Computed values

Formula & System & Theory & Remark & Result \\
\hline
β-Si3N4(0001) (6.0 NH2/nm², 6.0 NH/nm²) & N atom (in C10H24N3W; bonded to C and W; one of 2 alike) of the adsorbed product of the step N-H* + W(NtBu)2(NMe2)2 → N-W(NtBu)2(NMe2)* + HNMe2, adsorbate coverage of 0.67 per nm² & PBEsol ΔSCF on r²SCAN+rVV10 geometries & its lab check passed, but had no case like this; the product may have lower forms & BE(N 1s) relative to E_vac of the surface prior to adsorption (single-line experimental calibration) 401.30 eV; XPS chemical shift of N 1s from the substrate component 0.74 eV \\
a-InGaZnO4 with OH coverage of 6.9 nm⁻² & N atom (bonded to 2 C and Hf, and to Ga of the surface) of intact adsorbed HfCp(NMe2)3, adsorbate coverage of 0.86 per nm² & r²SCAN ΔSCF on r²SCAN+rVV10 geometries & its lab check passed, but had no case like this; one small patch, and a learned potential made the glass; the surface is metastable, as it has a lower form & BE(N 1s) relative to E_vac of the surface prior to adsorption (single-line experimental calibration) 403.28 eV \\
bare θ-TaN(0001), ending in Ta & surface N atom (bonded to 6 Ta; 1.5 Å below the surface's top heavy atom; one of 12 alike) & RPBE ΔSCF on r²SCAN+rVV10 geometries & its lab check passed, but had no case like this & Fermi-referenced N 1s XPS binding energy calibrated to a single measured peak 397.80 eV; XPS chemical shift of N 1s from the substrate component -0.22 eV \\
a-Al2O3 with OH coverage of 7.2 nm⁻² & N atom (bonded to 2 H and C, and to Al of the surface) of intact adsorbed MeNH2, adsorbate coverage of 0.90 per nm² & HSE06 ΔSCF on r²SCAN+rVV10 geometries & one small patch, and a learned potential made the glass; the surface is metastable, as it has a lower form & BE(N 1s) relative to E_vac of the surface prior to adsorption (single-line experimental calibration) 406.28 eV \\
clean Co(0001) surface & N atom (bonded to 2 C and Si, and to Co of the surface) of intact adsorbed SiMe3(NMe2), adsorbate coverage of 1.19 per nm² & PBEsol ΔSCF on r²SCAN+rVV10 geometries & its lab check passed, but had no case like this & Fermi-referenced N 1s XPS binding energy calibrated to a single measured peak 399.23 eV \\
amorphous HfO2 on amorphous In2O3 & added N atom (bonded to 1 H at 1.02 Å, 2 In at 2.07 to 2.10 Å and 1 Hf at 2.25 Å; 0.7 Å into the amorphous In2O3 from the interface) at an O vacancy with added NH (charge 0; 1.0 Å into the amorphous In2O3 from the interface) in a stack & r²SCAN ΔSCF on HSE06 geometries & atoms' shifts narrowly missed their lab check; one small model of the interface & XPS binding energy of N 1s from the valence-band edge of amorphous In2O3, with single-line calibration to experiment 394.93 eV \\
clean Cu(111) surface & N atom (bonded to H, N and C) of intact adsorbed benzotriazole, adsorbate coverage of 1.14 per nm² & PBEsol ΔSCF on r²SCAN+rVV10 geometries & its lab check passed, but had no case like this & Fermi-referenced N 1s XPS binding energy calibrated to a single measured peak 401.06 eV \\
OH-terminated α-cristobalite SiO2(101) bearing 4.9 single Si–OH groups per square nanometer & N atom (in C6H17HfN2; bonded to 2 C and Hf; one of 2 alike) of the adsorbed product of the step O-Hf(NEtMe)3* + H2 → O-HfH(NEtMe)2* + HNEtMe (earlier: Hf(NEtMe)4 binds at O-H and loses NEtMe as HNEtMe), adsorbate coverage of 0.61 per nm² & r²SCAN ΔSCF on r²SCAN+rVV10 geometries & its lab check passed, but had no case like this; the product may have lower forms & BE(N 1s) relative to E_vac of the surface prior to adsorption (single-line experimental calibration) 402.82 eV \\
aminated monoclinic HfO2(001), with 3.8 bridging NH2 and 3.8 bridging OH per nm² & surface N atom (bonded to 2 H and Hf, and to C of the adsorbate; 1.2 Å above the adsorbate-free surface's top heavy atom) beside intact adsorbed acetic acid, coverage 0.95 per nm² & HSE06 ΔSCF on r²SCAN+rVV10 geometries & its lab check passed, but had no case like this; the surface is metastable, as it has a lower form; at best metastable, as a reacted form is lower; a bond of the surface opens & BE(N 1s) relative to E_vac of the surface prior to adsorption (single-line experimental calibration) 404.60 eV \\
clean (110)-oriented RuAl surface & N atom (bonded to O and Co, and to 2 Ru and Al of the surface) of intact adsorbed Co(CO)3(NO), adsorbate coverage of 1.00 per nm² & RPBE ΔSCF on r²SCAN+rVV10 geometries & its lab check passed, but had no case like this; at best metastable, as a reacted form is lower & Fermi-referenced N 1s XPS binding energy calibrated to a single measured peak 399.53 eV \\
(111) surface of iridium with 25% of its fcc hollows occupied by oxygen in a 2×2 superstructure & N atom (bonded to 2 C and Ta; N-C 1.40 to 1.46 Å, N-Ta 2.07 Å; one of 3 alike) of intact adsorbed Ta(NMe2)5, adsorbate coverage of 0.98 per nm² & r²SCAN ΔSCF on r²SCAN+rVV10 geometries & its lab check passed, but had no case like this; at best metastable, as a reacted form is lower & Fermi-referenced N 1s XPS binding energy calibrated to a single measured peak 397.71 eV \\
clean Ru(0001) surface & N atom (in C6H18N3Ti; bonded to 2 C and Ti) of the adsorbed product of the step Ti(NMe2)4 → Ti(NMe2)3* + NMe2*, adsorbate coverage of 0.99 per nm² & RPBE ΔSCF on r²SCAN+rVV10 geometries & its lab check passed, but had no case like this; the product may have lower forms; the hole is probably overscreened in this small cell & Fermi-referenced N 1s XPS binding energy calibrated to a single measured peak 397.79 eV \\
Si3N4 on the polar faces of GaN & mean line of the regular N atoms inside the amorphous Si3N4 in a stack & PBEsol ΔSCF on HSE06 geometries & one small model of the interface; includes this model's interface dipole & N 1s XPS binding energy from the valence-band edge of GaN, calibrated with one measured peak 396.26 eV \\
bare TiN(100) & N atom (bonded to 2 C, and to Ti of the surface) of intact adsorbed imidazole, coverage 0.86 per nm² & r²SCAN ΔSCF on r²SCAN+rVV10 geometries & its lab check passed, but had no case like this; the hole is probably overscreened in this small cell & Fermi-referenced N 1s XPS binding energy calibrated to a single measured peak 399.95 eV; XPS chemical shift of N 1s from the substrate component 2.73 eV; final-state relaxation term in BE(N 1s) − BE(substrate N 1s) 0.74 eV \\
a-HfO2 between two TiN(111) contacts (5.2 extra O/nm²) & N atom (bonded to 6 Ti at 2.03 to 2.14 Å; 1.1 Å into the electrode from the electrode's outer plane) in a stack & r²SCAN ΔSCF & atoms' shifts narrowly missed their lab check; one small model of the interface; the stack has a lower, rebuilt form & XPS binding energy of N 1s with respect to the Fermi level, calibrated to a single experimental line 397.70 eV; XPS binding-energy shift of N 1s referenced to the average line in the electrode's interior 0.63 eV \\
clean (110)-oriented NiAl surface & N atom (bonded to 2 C and Ti, and to Al of the surface; one of 2 alike) of intact adsorbed Ti(NMe2)4, adsorbate coverage of 1.08 per nm² & r²SCAN ΔSCF on r²SCAN+rVV10 geometries & its lab check passed, but had no case like this & Fermi-referenced N 1s XPS binding energy calibrated to a single measured peak 398.24 eV \\
pristine NiSi(010) in the Pnma setting with b as the smallest lattice parameter & N atom (bonded to 2 Si and 2 Ni of the surface) of adsorbed atomic N, adsorbate coverage of 0.89 per nm² & PBEsol ΔSCF on r²SCAN+rVV10 geometries & its lab check passed, but had no case like this; the thin slab distorts; the surface is metastable, as it has a lower form & Fermi-referenced N 1s XPS binding energy calibrated to a single measured peak 396.88 eV \\
clean Mo(110) surface & N atom (in C8H24N4Ta; bonded to 2 C and Ta, and to Mo of the surface; N-C 1.45 to 1.47 Å, N-Ta 2.35 Å, N-surface Mo 2.19 Å) of reacted Ta(NMe2)5 (split into C8H24N4Ta (on Mo) and C2H6N (on Mo)), adsorbate coverage of 0.89 per nm² & r²SCAN ΔSCF on r²SCAN+rVV10 geometries & its lab check passed, but had no case like this; other products may be lower & Fermi-referenced N 1s XPS binding energy calibrated to a single measured peak 398.61 eV \\
Si(100)-(2×1) with one NH2 and one H coadsorbed on each dimer in a non-alternating arrangement along the row & surface N atom (bonded to 2 H and Si, and to Si of the adsorbate; donating an H bond to N; level with the adsorbate-free surface's top heavy atom) beside intact adsorbed SiH2Cl2, adsorbate coverage of 0.85 per nm² & HSE06 ΔSCF on r²SCAN+rVV10 geometries & its lab check passed, but had no case like this; at best metastable, as a reacted form is lower & BE(N 1s) relative to E_vac of the surface prior to adsorption (single-line experimental calibration) 403.21 eV \\
bare W(110) & N atom (in C8H22MoN4; bonded to 2 C and Mo, and to W of the surface; N-C 1.44 to 1.46 Å, N-Mo 2.29 Å, N-surface W 2.14 Å; one of 2 alike) of reacted Mo(NMe2)4 (split into C8H22MoN4 (on W) and 2 × H (on W)), coverage 0.88 per nm² & PBEsol ΔSCF on r²SCAN+rVV10 geometries & its lab check passed, but had no case like this; other products may be lower & Fermi-referenced N 1s XPS binding energy calibrated to a single measured peak 398.23 eV \\
clean Al(111) surface & N atom (bonded to 3 H, and to Al of the surface) of intact adsorbed NH3, adsorbate coverage of 0.91 per nm² & r²SCAN ΔSCF on r²SCAN+rVV10 geometries & its lab check passed, but had no case like this & Fermi-referenced N 1s XPS binding energy calibrated to a single measured peak 400.85 eV \\
pristine (001) facet of C54-type TiSi2 & N atom (in C4H10N; bonded to 2 C, and to Si and Ti of the surface) of reacted Ta(NtBu)(NEt2)3 (split into C12H29N3Ta (on Si and Ti) and C4H10N (on Si and Ti)), adsorbate coverage of 0.64 per nm² & r²SCAN ΔSCF on r²SCAN+rVV10 geometries & its lab check passed, but had no case like this; the thin slab distorts; the surface is metastable, as it has a lower form; other products may be lower & Fermi-referenced N 1s XPS binding energy calibrated to a single measured peak 398.62 eV \\